DFT results

According to DFT-PBE, a slab cut parallel to the (101̄0) plane of LiCl (≈14 Å thick, Cl → F substitution at the outermost Cl sites) has an ionization energy of 7.1 eV.